DFT results

PET-OMat-S (machine-learned potential) run on Al3Cu7Pd2 in Imm2 finished: Hill shear modulus = 44.64 GPa, Young's modulus E in the Hill approximation = 121.2 GPa, maximum zone-centre phonon frequency ω_max of the modelled cell = 288.4 cm^-1, VRH Poisson's ratio = 0.357, speed of sound (longitudinal, polycrystalline) = 5.055 km s⁻¹, transverse sound velocity vt of the polycrystalline aggregate = 2.381 km s⁻¹
MACE-MPA-0+D3(BJ) (machine-learned potential) run on HgCd2Mg2SeTe4 in Cm finished: Hill shear modulus = 12.02 GPa, Young's modulus E in the Hill approximation = 32.72 GPa, maximum zone-centre phonon frequency ω_max of the modelled cell = 276.6 cm^-1, enthalpy of mixing ΔH_mix from the Imm2 end members Cd4HgSeTe4 and Mg4HgSeTe4 = 7.041 meV atom⁻¹, VRH Poisson's ratio = 0.361, speed of sound (longitudinal, polycrystalline) = 3.219 km s⁻¹
PET-OMat-S+D3(BJ) (machine-learned potential) run on AlGeSe in C2/m finished: Hill shear modulus = 20.72 GPa, Young's modulus E in the Hill approximation = 51.88 GPa, VRH Poisson's ratio = 0.252
MACE-MPA-0 (machine-learned potential) run on HgMg2S3 in Fdd2 finished: Hill shear modulus = 17.99 GPa, Young's modulus E in the Hill approximation = 48.54 GPa, VRH Poisson's ratio = 0.349